First-principles data

DFT-LDA predicts that a freestanding sheet of manganous bromide (remark: not the ground state) has a CBM depth below vacuum of 4.89 eV.
DFT (PBE) gives Sr₂HfNbO₆ (strontium hafnium niobium oxide) (P4/mmm) a mean atomic volume of 13.9 Å³/atom.
PW91 predicts that InB2AlN4 (P3m1) has a mean atomic volume of 9.5 Å³/atom.
vdW-DF-cx gives lanthanum digermanide (I4/mmm) (remark: doubtful: it includes the strain energy of another functional's geometry) a formation energy from the elements of -0.46 eV/atom.
DFT-LDA predicts that Cu₂CdSnO₄ (copper cadmium tin oxide) (P3̄m1) (pressurized to 2 GPa) has a mean atomic volume of 11.8 Å³/atom.
PBE0 predicts that CdO₈SiSnZn₃ (R3m) has a computed minimum direct energy gap of 3.563 eV.
EAM (force field) gives the Zr-Mo-Fe compound Zr₄Mo₅Fe₃ (C2/m) (under uniaxial strain of +2% in the [010] direction) a strain energy of 4.706 meV atom⁻¹ and a uniaxial stress (tension positive) of 4.490 GPa.
DFT (PBEsol) gives Mg3Bi2 (Pn-3m) a mean atomic volume of 30.9 Å³/atom.